DFT results

According to DFT (PBEsol), a Ga adatom on Hf(0001) has a nearest-neighbor Hf distance at the lowest-energy site of 2.73 angstrom, a height above the topmost atom of the clean surface at the most stable adsorption site of 1.95 angstrom, a magnitude of the adatom's Hirshfeld magnetic moment (spin only) at the lowest-energy site of 0.00 μ_B and a ΔE_hcp-fcc of -0.218 eV.